Simulation summary

MgZnSe2 [R3m] by DFT (PBEsol) (remark: without LO-TO splitting) -> highest optical phonon frequency at Γ 294 cm⁻¹
gold antimonide AuSb [P63/mmc, hexagonal] by HSE06 hybrid DFT (remark: doubtful: it includes the strain energy of another functional's geometry) -> enthalpy of formation 0.01 eV atom⁻¹
α-tin monoselenide [Pnma, orthorhombic], uniaxially strained by +0.8% along [100] by PBEsol0 -> computed E_gap 1.59 eV; vs measured: unstrained SnSe (Pnma): band gap = 0.9 eV (approximate)
La6Sb3Se2S [C2/m, monoclinic], uniaxially strained by -1.5% along [010] by DFT (PBEsol) -> V/N 29.8 Å³ per atom
CsErTe2 [R-3m] by PBEsol+SOC (remark: not the ground state) -> net spin moment 0.65 μB per atom
ordered Nb2Te0.25Se0.75 [I4mm, tetragonal] by HISS -> computed E_gap 0.00 eV
Fe-Co-Pt compound Fe3CoPt2 [P4/mmm, tetragonal] by MACE-MPA-0 (machine-learned potential) -> enthalpy of formation -0.14 eV atom⁻¹
CdNSe3 [R-3, rhombohedral] by rVV10 -> second-order elastic constant C33 41.21 GPa, second-order elastic constant C44 7.62 GPa, Poisson's ratio from the Hill-averaged bulk and shear moduli 0.351